Simulation summary

* adsorbate-free Ir(111), surface Ir atom (bonded to 9 Ir, and to C of the adsorbate; 0.2 Å above the adsorbate-free surface's top heavy atom) beside intact adsorbed CoCp(CO)2, adsorbed at a surface density of 0.98 × 10¹⁴ per cm²: r2SCAN+rVV10 (remark: partly dissociated, with a bond stretched by over 18%; at best metastable, as a reacted form is lower) shortest Ir–Ir bond length 2.69 angstrom, longest Ir-Ir bond distance 2.89 angstrom, length of the Ir-C bond to the adsorbed species 1.91 angstrom
* amorphous InGaZnO4, O atom (bonded to 1 In, 1 Ga and 2 Zn; 3.98 Å from the defect) at an O vacancy holding one H (charge +1; as H on metal; the missing O was bonded to 2 Ga and 1 Zn; nearest metals Ga at 1.8 Å, Zn at 2.0 Å, Ga at 2.8 Å, Zn at 3.2 Å and In at 3.3 Å): HSE06 on r2SCAN geometries (remark: such values missed their lab check; a learned potential made the glass) ¹⁷O QCC (C_Q) 2.77 MHz
* bare TiN(100) surface, reaction MoO2Cl2 → MoO2Cl* + Cl* at a full inhibitor layer of hexafluoroacetylacetone (enol) (bound by Hhfac → C5HO2F6* + ½ H2; 2.8 per nm²), surface cell area 1.78 nm²: r2SCAN+rVV10 (remark: an unconfirmed saddle) d$_{TS}$(Mo–Cl), reacting atoms 4.14 angstrom, d$_{TS}$(Cl–Ti), reacting atoms 2.29 angstrom
* pristine GaAs(001) c(4×4)β, reaction H2(g) → H* + H* (dissociative adsorption) at the two atoms of one dimer (bare As and bare As), middle dimer of the dimer group, 1.28 nm² slab cell: RPBE//r2SCAN+rVV10 (remark: r2SCAN+rVV10 missed its lab check on barriers) activation energy from the adsorbed state 2.22 eV, ΔE‡ measured from the infinitely separated reactants 2.26 eV, max(E$_j$ − E$_i$) over all states i and later states j of the reaction path 2.26 eV
* p(2×2) asymmetric-dimer structure of clean Si(100), reaction GeCl4 → GeCl3* + Cl*, surface cell area 1.18 nm²: r2SCAN+rVV10 d$_{TS}$(Ge–Si) of the bond formed in the reaction 3.54 angstrom, d$_{TS}$(Cl–Si) of the bond formed in the reaction 2.45 angstrom, d$_{TS}$(Ge–Cl) of the bond cleaved in the reaction 2.23 angstrom, TS imaginary frequency (lower bound) 76 1/cm, zero-point energy of the transition state less that of the separated reactants 0.00 eV
* gas-phase reaction AlH2(NH2) → AlH(NH2) + H: a collision-limit estimate on CCSD(T)//PBE0-D3(BJ) (remark: not checked against measurements) upper-limit estimate of log10(k$_∞$ / s⁻¹) at T = 200 °C -22.8, upper-limit estimate of log10(k$_∞$ / s⁻¹) at T = 300 °C -15.9, upper-limit estimate of log10(k$_∞$ / s⁻¹) at T = 400 °C -11.0
* Rh(111) carrying a 1,3-cyclohexadiene adlayer, 1.57 nm² cell, chd: 1,3-cyclohexadiene: RPBE//rev-vdW-DF2 (remark: not checked against measurements; at best metastable in rev-vdW-DF2; a forced packing, past saturation) ΔE$_{ads}$ per adsorbate (mean, 4.5 nm^-2, negative = exothermic) 1.24 eV
* Nb adatom on Si-terminated NbSi$_2$(10$\bar{1}$2): r2SCAN+rVV10//rev-vdW-DF2 (remark: the same calculation in rev-vdW-DF2 missed its lab check; the surface itself rearranges) ΔE$_{form}$ vs. Nb(s) -0.05 eV
* gaseous HfCp2(NH2)2⁺, doublet, cation of: diamidobis(cyclopentadienyl)hafnium: ωB97X-D3(BJ) Hirshfeld atomic charge of Hf 0.59 e, Hirshfeld partial charge on each cyclopentadienyl group 0.14 e, Hirshfeld charge on each NH2 ligand 0.06 e, Hirshfeld N$_α$ − N$_β$ for the Hf atom -0.04, Hirshfeld spin population on each cyclopentadienyl ligand 0.01, Hirshfeld spin on each NH2 group 0.52
* methyl-functionalized amorphous SiO$_2$ (model of SiOCH) with 2.8 Si-CH$_3$/nm² and 1.4 OH/nm², chlorotrimethylsilane adsorbed, at a gas pressure of 10 Pa, in a 1.45 nm² simulation cell: transition-state theory on rev-vdW-DF2//r2SCAN+rVV10 (remark: not checked against measurements; one patch of a glass that a learned potential made; the slab may have a lower form) log10 of the equilibrium fractional coverage by the intact molecule at 250 °C, ignoring reactions -7.5
* amorphous HfO2 with 6.7 OH per nm², surface Hf atom (bonded to 6 O, and to 2 O of the adsorbate; 3.1 Å below the adsorbate-free surface's top heavy atom) beside reacted CF3COOH (split into C2F3O2 (on Hf) and H (on O)), coverage 0.84 per nm²: r2SCAN ΔSCF on r2SCAN+rVV10 geometries (remark: its lab check passed, but had no case like this; one small patch, and a learned potential made the glass; other products may be lower; less sure for a transition metal in a compound) E$_B$(Hf 4f7/2) − E$_B$(substrate Hf 4f7/2) 0.49 eV, Hf 4f7/2 initial-state shift vs. the substrate line 0.42 eV, Hf 4f7/2 final-state shift vs. the substrate line 0.07 eV
* Cu in Fm$\bar{3}$m, No. 225, Ag substituting for Cu at the (111) coherent twin boundary: r²SCAN (remark: not checked against measurements) segregation energy at the site closest to the fault plane (negative = bound) -0.012 eV
* amorphous In-Ga-Zn oxide (In:Ga:Zn = 2:1:2), In atom (bonded to 5 O; 2.51 Å from the defect) at interstitial H (charge +1; as a hydroxyl; nearest metals In at 2.5 Å, In at 2.7 Å, In at 2.8 Å, Zn at 2.8 Å and In at 2.9 Å): HSE06 on r2SCAN geometries (remark: such values missed their lab check, which had only other elements; a learned potential made the glass; includes a lasting rearrangement of the glass) QCC C_Q for In-115 216 MHz
* the gas-phase dissociation Ir(CO)2(NO)⁺ → Ir(CO)(NO) + CO⁺: ωB97M-V//ωB97X-D3(BJ) (remark: not checked against measurements; unsure, as CCSD(T) disagrees) dissociation energy at 0 K 7.46 eV
* the gas-phase reaction SiCpH3 → SiCpH2 + H: a collision-limit estimate on PBE0-D3(BJ) (remark: not checked against measurements) upper-limit estimate of log10(k$_∞$ / s⁻¹) at T = 200 °C -22.9, upper-limit estimate of log10(k$_∞$ / s⁻¹) at T = 300 °C -15.9, upper-limit estimate of log10(k$_∞$ / s⁻¹) at T = 400 °C -11.0
* oxygen vacancy in TiN(001)/m-HfO$_2$(010)/TiN(001) stack with oxygen content raised by 7.5 atoms per nm², in m-HfO$_2$, 7.4 Å from the outermost atomic plane of the electrode at interface 1, coordinated by 3 Hf, 9.4×10¹³ cm⁻²: LAK (remark: one site in one model; another charge is nearly as low) equilibrium defect charge state at the electrode's Fermi level 1 e, Bader electrons gained by the electrode from the defect 0.36
* bare W(110), Mo(CO)6 adsorbed on a full inhibitor layer of thiophene (bound by thiophene → C4H4S*; 2.7 per nm²), less one molecule per cell,, 1.48 nm² cell: transition-state theory on r2SCAN+rVV10 (remark: not checked against measurements; with estimated vibrations) Arrhenius activation energy for molecular desorption (250 °C) 0.50 eV, lg(A/s⁻¹) for desorption of the undissociated molecule, T = 250 °C 16.4, log10 of the molecular desorption rate constant in s⁻¹ at 150 °C 10.4, log10 of the molecular desorption rate constant in s⁻¹ at 250 °C 11.6, log10 of the molecular desorption rate constant in s⁻¹ at 350 °C 12.3
* S-doped GaAs (F-43m, 6.25% of As sites substituted, 1.4×10²¹ cm⁻³), neutral dopants on a regular lattice, r2SCAN cell of the dopant-free crystal, SOC off: r²SCAN (remark: the same calculation in HSE06 missed its lab check) computed carrier-induced bandgap shift at matched electron density (undoped host, uniform neutralising background) -0.008 eV
* wurtzite AlN with In on 16.7% of the cation sites and Gd on 16.7% of the cation sites, stress-free, one quasi-random Al32In8Gd8N48 cell: r2SCAN+rVV10 ECN(N) 3.5, d$_{mean}$(N), bond length 1.958 angstrom
* 3C-SiC (F-43m) with Ga on 0.926% of the C sites (4.5×10²⁰ cm⁻³), periodic array of neutral dopants, at the undoped r2SCAN lattice, no spin-orbit coupling: LAK on r2SCAN geometries (remark: not checked against measurements; one dopant per cell can't show mixed charge states) number of free charge carriers in the host bands per impurity atom 0.00
* transition state of the gas-phase oxidative addition Ir(acac)(CO) + CH3OH → IrH(CH3O)(acac)(CO), singlet path; acac: acetylacetonate: ωB97X-D3(BJ) d(O–H) of the breaking bond 1.40 angstrom, Mayer bond order of the scissile oxygen–hydrogen bond 0.30, r(Ir–O) for the bond being formed 2.05 angstrom, Ir–O Mayer bond order (forming bond) 0.62, r(Ir–H) for the bond being formed 1.60 angstrom, Ir–H Mayer bond order (forming bond) 0.72
* CH$_2$CHC_ad → CHCHC_ad + H_ad on IrSi (011) (Si-terminated, axes b < a < c): rev-vdW-DF2 C-H bond length in the transition state (breaking bond) 1.38 angstrom, imaginary frequency of the transition state (magnitude, rigid slab) 808 1/cm, net Bader charge of the adsorbate at the transition state -0.85 e, zero-point energy correction to the forward activation energy -0.16 eV
* hexagonal ZnO (P63mc) with B substituting for 2.78% of the Zn atoms (1.2×10²¹ cm⁻³), neutral dopants on a regular lattice, r2SCAN cell of the dopant-free crystal, SOC off: HSE06 on r2SCAN geometries (remark: not checked against measurements) E$_F$ relative to the CB edge 1.185 eV
* a shorted capacitor of wurtzite Al0.67Sc0.33N (0001) between Al(111) electrodes, 8 cation planes thick, ordered alloy with zigzag chains of the rarer cation, fcc Al strained to fit the film, abrupt single-domain model, with 1/3 N added for each outermost cation at its top interface, polarized away from the top interface: PBEsol on r2SCAN+rVV10 geometries (remark: the same calculation in HSE06 missed its lab check; an electrode reconstructed) φ$_{Bn}$ at the interface where P points from the electrode into the film 0.61 eV, electron Schottky barrier height with polarization pointing toward the interface 0.87 eV, depth of the valence-band maximum below the electrode Fermi level (P away from the interface) 2.26 eV, hole Schottky barrier height with polarization pointing toward the interface 2.01 eV
* 4H-SiC, nearest-neighbor O$_{\mathrm{C}}$–P$_{\mathrm{Si}}$ pair, charge-state-specific ground-state geometry: HSE06 (remark: not checked against measurements) shift of the defect formation energy on -1.5% hydrostatic volume change, q = +1, Fermi level pinned at the valence band maximum 12 meV, shift of the defect formation energy on +1.5% hydrostatic volume change, q = +1, Fermi level pinned at the valence band maximum -13 meV, change in defect formation energy at -2% biaxial strain in the (001) plane for charge state +1, with the Fermi level at the VBM 201 meV, change in defect formation energy at +2% biaxial strain in the (001) plane for charge state +1, with the Fermi level at the VBM -97 meV, formation energy at -1% strain under [100] uniaxial stress relative to the unstrained crystal, charge state +1, energetically most favourable orientation, Fermi level at the valence band maximum -15 meV, formation energy at +1% strain under [100] uniaxial stress relative to the unstrained crystal, charge state +1, energetically most favourable orientation, Fermi level at the valence band maximum -60 meV
* a-In–Ga–Zn–O with cation ratio In:Ga:Zn = 5:1:3, O atom (bonded to 2 In and 1 Ga at 1.82 to 2.13 Å), pristine, quenched model 4: r2SCAN with semicore states (remark: such values missed their lab check; a learned potential made the glass) ¹⁷O QCC (C_Q) 5.49 MHz
* the reaction Ta(NH3)Br4* → Ta(NH3)Br3* + Br* on N-terminated ε-TaN(10-11): rev-vdW-DF2 Ta-Br bond length in the transition state (breaking bond) 3.17 angstrom, imaginary frequency of the transition state (magnitude, rigid slab) 20 1/cm, net Bader charge of the adsorbate at the transition state -0.45 e, zero-point energy correction to the forward activation energy 0.00 eV
* w-Al$_{0.67}$Sc$_{0.33}$N(0001) capacitor (Ir(111) electrodes, shorted, V = 0), sharp-interface monodomain model, 8 cation planes, ordered supercell with zigzag minority-cation chains, Ir (fcc, Fm-3m) strained to the film's in-plane cell: r2SCAN+rVV10 (remark: the same calculation in HSE06 missed its lab check) φ$_{Bn}$ at the interface where P points from the electrode into the film 1.57 eV, electron Schottky barrier height with polarization pointing toward the interface 2.01 eV, depth of the valence-band maximum below the electrode Fermi level (P away from the interface) 1.75 eV, hole Schottky barrier height with polarization pointing toward the interface 1.31 eV
* the reaction Ru(C6H6)(chd)* → Ru(cyclo[CH2CHCHCHCHCH])(C6H6)* + H* on Ru(10-15), chd: 1,3-cyclohexadiene: rev-vdW-DF2 (remark: this method missed its lab check; DFT didn't follow the whole path) transition-state energy relative to the adsorbed reactant 0.42 eV, E$_{TS}$ relative to the gas-phase reactant -3.66 eV
* Ge–H bond-breaking reaction between the HF$_2$⁻ anion and the Ge model cluster GeH(GeH$_3$)$_2$-H with water as solvent, no further explicit waters, etchant at 1 mol/L, direct path with no adduct: ωB97M-V/SMD//B3LYP-D4 (remark: this method missed its lab check; with so few waters the separated reactants lie too high, so the etchant seems too reactive; ωB97M-V's barriers for Ge and SiGe are far above those from measured etch rates) ΔE‡_elec(gas) contribution to ΔG‡ (25 °C) 20.3 kJ/mol, solvation part of ΔG$_{act}$ (continuum model, T = 25 °C) 73.1 kJ/mol, zero-point energy contribution to the Gibbs free energy of activation at 25 °C -3.2 kJ/mol, ΔH$_{therm}$ contribution to ΔG‡(25 °C) 3.0 kJ/mol, −TΔS contribution to ΔG‡ at 25 °C 32.1 kJ/mol
* tetragonal (P42/nmc) ZrO$_2$ doped with 37.5 at.% Ce (cation basis), unstressed, disorder represented by a single Zr$_{20}$Ce$_{12}$O$_{64}$ quasirandom cell: HSE06 on r2SCAN+rVV10 geometries (remark: the same calculation in r2SCAN+rVV10 missed its lab check; the antipolar phase is strongly distorted) energy relative to the antipolar Pbca phase -32.5 meV per formula unit
* a-In–Ga–Zn–O with cation ratio In:Ga:Zn = 1:1:4, Ga atom (neighbours O at 1.92, 1.94, 1.94 and 2.03 Å; nearest metal Zn at 2.80 Å; 1.77 Å from the defect) with the most spin in its sphere at an O vacancy (charge +1; the missing O was bonded to 1 In, 1 Ga and 2 Zn; nearest metals Ga at 1.8 Å, Zn at 2.2 Å, In at 2.5 Å, Zn at 2.6 Å and Zn at 3.2 Å): r²SCAN (remark: a learned potential made the glass; this form is never the stable one in HSE06) integrated s spin density within the atom's PAW sphere 0.085 electrons, p contribution to the atom's net spin in its projector augmented-wave (PAW) sphere 0.076 electrons, l = 2 spin population in the atom's PAW augmentation sphere 0.013 electrons